First-principles data

- LaAcH6 [R-3m, No. 166]: r2SCAN meta-GGA bandgap (r2SCAN, SOC not included) 0.53 eV
- NaPaOSe2 [Cmcm]: r2SCAN meta-GGA bandgap (r2SCAN, SOC not included) 1.17 eV
- Na4Cd3Se5 [Pnma]: r2SCAN meta-GGA bandgap (r2SCAN, SOC not included) 1.66 eV
- Sr5Al10Si14O48 [P1, No. 1]: r2SCAN meta-GGA bandgap (r2SCAN, SOC not included) 5.01 eV
- Tl6CdI2Br6 [Fm-3m]: r2SCAN meta-GGA bandgap (r2SCAN, SOC not included) 2.74 eV
- Ba2InSbTe5 [Cmc2_1, No. 36]: r2SCAN meta-GGA bandgap (r2SCAN, SOC not included) 0.92 eV
- TlCdBr3 [Pnma, No. 62]: r2SCAN meta-GGA bandgap (r2SCAN, SOC not included) 3.16 eV
- RbBa4P3O [I4/mcm, No. 140]: r2SCAN meta-GGA bandgap (r2SCAN, SOC not included) 1.36 eV